GdCoPbSi2 (Ama2) was studied in PBEsol, where its density of states within about 0.4 eV of the Fermi level equals 0.545 states/eV per atom, its spin polarisation near the Fermi level equals -31.20 %, its largest spin moment on one atom equals 6.936 μB and its energy relative to the I4mm order equals -30.58 meV/atom. Within PBEsol, FePt5 (P4/mmm) (spins 120° spiral) is found to have a density of states within about 0.4 eV of the Fermi level of 1.304 states/eV per atom, a largest spin moment on one atom of 2.841 μB and an energy relative to the parallel start of 97.65 meV per Fe atom. TaTi7N4 (P3m1, trigonal) was studied in HSE12s, where its density of states within about 0.4 eV of the Fermi level equals 0.487 states/eV per atom. In4B2P5Sb (P3m1, trigonal) (same cell size and shape as Ga4B2P5Sb) was studied in M06-SX (remark: doubtful), where its density of states within about 0.4 eV of the Fermi level equals 0.071 states/eV per atom. LaMnAl4 (Pmma) was studied in r²SCAN, where its density of states within about 0.4 eV of the Fermi level equals 0.392 states/eV per atom, its spin polarisation near the Fermi level equals -49.81 % and its largest spin moment on one atom equals 2.364 μB. Within TM, Ti2Ta2Se7Te (Pm, monoclinic) (same cell size and shape as Hf2Ta2Se7Te) is found to have a density of states within about 0.4 eV of the Fermi level of 0.498 states/eV per atom. Within AM05, Co2N (Pbcn, orthorhombic) is found to have a density of states within about 0.4 eV of the Fermi level of 1.042 states/eV per atom. Within r²SCAN, CrTaF6 (P4/mmm) (P4/mmm order with 33% unlike pairs) is found to have a density of states within about 0.4 eV of the Fermi level of 0.362 states/eV per atom, a spin polarisation near the Fermi level of -21.68 % and a largest spin moment on one atom of 3.330 μB. ScTaPd6 (Amm2, orthorhombic) was studied in r²SCAN, where its density of states within about 0.4 eV of the Fermi level equals 0.495 states/eV per atom and its energy relative to the P4/mmm order equals -0.375 meV/atom. CoPtNi2Si4 (I4mm, tetragonal) (I4mm ordered phase, 20% dissimilar pairs) was studied in SG4, where its density of states within about 0.4 eV of the Fermi level equals 0.373 states/eV per atom and its energy relative to the I4mm order with 100% unlike pairs equals 2.105 meV/atom. CoAg4Al3 (Pm, monoclinic) (same cell size and shape as CoAg4Cu3) was studied in r²SCAN, where its density of states within about 0.4 eV of the Fermi level equals 0.352 states/eV per atom and its largest spin moment on one atom equals 1.260 μB. Hf2TiCrN4 (P2/m, monoclinic) was studied in PBEsol, where its density of states within about 0.4 eV of the Fermi level equals 0.408 states/eV per atom, its spin polarisation near the Fermi level equals -9.66 %, its largest spin moment on one atom equals 1.232 μB and its energy relative to the Cmmm order equals -22.76 meV/atom.